At the DFT-r2SCAN level, Ta at the Σ7 symmetric tilt grain boundary with [0001] tilt axis and (21-30) boundary plane in hcp Ru (substituting on the most compressed Ru site, one solute atom per 0.61 nm²) (remark: this method missed its lab check) shows an E_seg relative to a substitutional site in bulk Ru (negative if bound) of -0.21 eV.